Simulation summary

Task: estimate the r²SCAN on HSE06 geometries result for a sulfur substitutional in diamond cubic Si (charge +1, spin 1/2, about C3v symmetry, nucleus: Si with 4 Si at 2.35 to 2.37 Å, 3.76 Å from the atom with the most spin, mean of 6 alike) (remark: the isotropic part lacks core polarization).
Answer: isotropic ²⁹Si hyperfine coupling a -9.44 MHz and axial ²⁹Si hyperfine coupling b (A∥ = a + 2b) -0.59 MHz